Calculated properties

ZnInGaO₄ (R3m, #160), N_O, uncharged defect, 1 unpaired electron, oxygen position with 3 Ga and 1 Zn in the first shell, ordered lattice
functional: PBEsol (partly with r²SCAN force constants) + T-matrix
remark: not checked against measurements; leaves out scattering by the defect's spin or reorientation; the real, disordered material conducts heat much less well
resonant phonon-scattering frequency: 2.4 THz

SiF(CH₃)₂(ads) on Ru(0001)
functional: r²SCAN+rVV10//rev-vdW-DF2
remark: the same calculation in rev-vdW-DF2 missed its lab check
formation energy (against CH4(g), SiH4(g), HF(g) and H2(g)): -2.32 eV

the gas-phase dissociative ionization e⁻ + C4H2 → CHCCC + H⁺ + 2 e⁻, parent molecule: butadiyne
functional: PBE0-D3(BJ)//ωB97X-D3(BJ)
thermochemical threshold energy at 0 K: 19.11 eV

gaseous Si(CH2tBu)F3⁻, doublet, anion of: trifluoro(neopentyl)silane
functional: ωB97X-D3(BJ)
remark: the ion is at best metastable
lowest Hirshfeld spin population on one F atom: 0.02
highest Hirshfeld spin population on one F atom: 0.10

CCCHCHCC* dissociation into CHCHCC* and C2* on Mo(321)
functional: rev-vdW-DF2
remark: this method missed its lab check
activation barrier from the adsorbed reactant: 0.88 eV

Ge (Fd-3m) with Si on 1.56% of the Ge sites (6.8×10²⁰ cm⁻³), periodic array of neutral dopants, at the undoped r2SCAN lattice, no spin-orbit coupling, conduction band edge taken at L
functional: HSE06 on r²SCAN geometries
remark: not checked against measurements
dopant scattering potential for electrons (rms matrix element times cell volume, between states 0.96 Å⁻¹ apart and 0.02 eV from the band edge): 16 eV Å³

bare TiN(100), Cl atom (bonded to Ti of the surface) of the adsorbed product of the step MoCl5 → MoCl4* + Cl*, coverage 0.86 per nm²
functional: PBEsol ΔSCF on r²SCAN+rVV10 geometries
remark: not checked against measurements; the product may have lower forms
core-level Cl 2p3/2 binding-energy shift (relative to Cl bonded to H in gaseous HCl, after adding the adsorbate-free surface's work function): -6.65 eV

gas-phase reaction SeMeI → SeMe + I
functional: CCSD(T)//PBE0-D3(BJ)
remark: spin-orbit coupling is treated only roughly
bond dissociation enthalpy at 298 K: 170.5 kJ/mol